VCrRhIr (Pmmm, #47) by r2SCAN meta-GGA => Cr quadrupolar coupling constant CQ (absolute value) 5.48 MHz, highest nuclear quadrupole resonance frequency of chromium 2.88 MHz, principal EFG component Vzz at the Rh site 4.88 ×10²¹ V/m², asymmetry parameter η of the Rh EFG tensor 0.10
C15H13NO (Cc, #9) by r²SCAN+rVV10 => N quadrupolar coupling constant CQ (absolute value) 3.58 MHz, highest nuclear quadrupole resonance frequency of nitrogen 2.94 MHz
BaZn2In2 (I4/mmm, #139) by r2SCAN meta-GGA => Zn quadrupolar coupling constant CQ (absolute value) 6.63 MHz, highest nuclear quadrupole resonance frequency of zinc 1.99 MHz, principal EFG component Vzz at the In site 4.08 ×10²¹ V/m², asymmetry parameter η of the In EFG tensor 0.00, In quadrupolar coupling constant CQ (absolute value) 76.1 MHz, highest nuclear quadrupole resonance frequency of indium 12.7 MHz
Ba2Zn6In (P-3m1, #164) by r2SCAN meta-GGA => Zn quadrupolar coupling constant CQ (absolute value) 6.00 MHz, highest nuclear quadrupole resonance frequency of zinc 1.80 MHz, principal EFG component Vzz at the In site 7.23 ×10²¹ V/m², asymmetry parameter η of the In EFG tensor 0.00, In quadrupolar coupling constant CQ (absolute value) 135 MHz, highest nuclear quadrupole resonance frequency of indium 22.5 MHz
Sr2Pd4Ga3Sb (P-4m2, #115) by r2SCAN meta-GGA => Sb quadrupolar coupling constant CQ (absolute value) 199 MHz, highest nuclear quadrupole resonance frequency of antimony 59.6 MHz
MgRuZn6 (C2/m, #12) by r2SCAN meta-GGA => Ru quadrupolar coupling constant CQ (absolute value) 35.2 MHz, highest nuclear quadrupole resonance frequency of ruthenium 10.4 MHz
Ca2Cu2Sn (Immm, #71) by r2SCAN meta-GGA => Cu quadrupolar coupling constant CQ (absolute value) 41.7 MHz, highest nuclear quadrupole resonance frequency of copper 20.8 MHz, principal EFG component Vzz at the Sn site 3.71 ×10²¹ V/m², asymmetry parameter η of the Sn EFG tensor 0.19
PdPt3Cu2 (Fddd) by r2SCAN meta-GGA => Cu quadrupolar coupling constant CQ (absolute value) 4.53 MHz, highest nuclear quadrupole resonance frequency of copper 2.55 MHz